Crystal & Symmetry & Case & Method & Remark & Result \\
\hline
C2H4 on fluorinated m-HfO2(001) (7.6 bridging F/nm²) & - & not dissociated, surface concentration 0.95E14 cm-2 & rev-vdW-DF2//r2SCAN+rVV10 & not checked against measurements; one of several forms of this termination; the surface is metastable, as it has a lower form & energy of adsorption, negative when adsorption is favorable -0.51 eV \\
Ta in place of Hf paired with N in place of O at the 180° domain wall on (010) in polar orthorhombic (Pca21) Hf0.5Zr0.5O2 & - & with the tetragonal pattern reversed and the polar layers in register, which is locally Pbca, cations ordered in planes that alternate along c, charge 0, defect at (0, 0, 0) and (0.25, -0.25, -0.25) of the non-polar parent's cell, 3-fold O site, one defect per 53 Å² of wall & HSE06 on r2SCAN+rVV10 geometries & not checked against measurements & defect–domain-wall binding energy (positive = attractive) -0.004 eV; magnitude of the defect energy difference between the two domains 0.381 eV \\
AlN (aluminum nitride) & P63mc, no. 186 & ordered alloy with B substituting for 1 of 2 Al atoms, WZ structure, P3m1 AlBN2 cell, charge state q = 0, B substituted on whole (0001) planes, tension ∥ [0001], other σij = 0 & r2SCAN meta-GGA & - & deformation energy ΔE at 15% strain in tension 277.8 meV atom⁻¹; deformation energy ΔE at 16.2% strain in tension 313.0 meV atom⁻¹; deformation energy ΔE at 17.5% strain in tension 347.2 meV atom⁻¹ \\
Ge-doped antipolar o-ZrO2 (Pbca) with Ge on 6.25% of cation sites and 1.56% of O sites vacant without charge compensation & - & 0 GPa, Zr30Ge2O63 quasirandom supercell, single configuration & r2SCAN+rVV10 & - & volume per cation site 33.56 Å3 \\
N on O's site in amorphous In-Ga oxide (In:Ga = 3:1) & - & at an O site originally bonded to Ga at 1.81 Å, Ga at 1.99 Å, In at 2.10 Å & HSE06 (relaxed in HSE06) & a learned potential made the glass; not checked against measurements, and a related check on crystals missed; one site in one model; includes a lasting rearrangement of the glass & ΔE_rxn of O vacancy filling (½N2 reference, charge 0 → -1, EF = EC, negative when favored) 0.68 eV; ΔE_rxn of O vacancy filling (½N2 reference, charge +2 → -1, EF = EC, negative when favored) 0.89 eV \\
the reaction CH3C(C)(CH3)NH2* → CH3C(C)(CH2)NH2* + H* on Co(0001) & - & - & rev-vdW-DF2 & this method missed its lab check; the barrier may be too low, as DFT didn't follow the whole path & ETS − EIS, with the adsorbed reactant as initial state 1.18 eV \\
amorphous indium gallium zinc oxide with an atomic ratio of In:Ga:Zn = 1:2:1 & - & O atom (bonded to 1 In and 2 Ga at 1.86 to 2.22 Å), quenched structure 2, no defects & r2SCAN with semicore states & such values missed their lab check; a learned potential made the glass & nuclear quadrupole coupling constant C_Q of ¹⁷O 4.84 MHz \\
a-InGaZnO4 & - & O atom (bonded to 2 In, 1 Ga and 1 Zn at 1.84 to 2.29 Å), quenched structure 3, no defects & LAK on r2SCAN geometries & such values missed their lab check; a learned potential made the glass & nuclear quadrupole coupling constant C_Q of ¹⁷O -1.52 MHz \\
amorphous Ta2O5 surface bearing 4.7 OH groups per nm² & - & reaction Mo(C6H6)2 → Mo(C6H6)* + C6H6, supercell area 1.27 nm², p_gas = 10 Pa & transition-state theory on optB88-vdW//r2SCAN+rVV10 & r2SCAN+rVV10 missed its lab check on sticking probabilities; a lower path may exist; a structure isn't fully relaxed; one patch of a glass that a learned potential made; the products lie above the transition state; the slab has a lower form; with estimated vibrations & log10 of the rate constant from the adsorbed state in s⁻¹ at 250 °C -4.4 \\
gas-phase dissociative electron attachment e⁻ + AlCl2(NHMe) → AlCl2⁻ + NHMe & - & - & r2SCAN-D4//ωB97X-D3(BJ) & not checked against measurements & thermochemical onset at 0 K 1.88 eV \\
monoclinic (P21/c) ZrO2 with Ga on 12.5% of cation sites and F on 6.25% of anion sites & - & 0 GPa, Zr28Ga4O60F4 quasirandom supercell, single configuration & r2SCAN meta-GGA & not checked against measurements & energy relative to the polar orthorhombic Pca2_1 phase -37.9 meV per formula unit \\
amorphous indium gallium zinc oxide with an atomic ratio of In:Ga:Zn = 3:1:2 & - & O atom (neighbours Ga at 1.83 Å (which has 5 O), In at 2.08 Å (5 O), In at 2.11 Å (6 O)), melt-quench model no. 2, without defects, 1 eV smearing, energy calibration from the experimental ZnO peak position & r2SCAN with half a core hole & not checked against measurements; a learned potential made the glass & O K-edge XAS peak cross-section (1st of 4 peaks) 1.00 Mb; oxygen K-edge photoabsorption cross section at peak 2 of 4 0.94 Mb; σ_peak (O K-edge XAS, peak 3 of 4) 0.78 Mb; absolute height of the 4th of 4 oxygen K-edge XAS peaks 0.52 Mb \\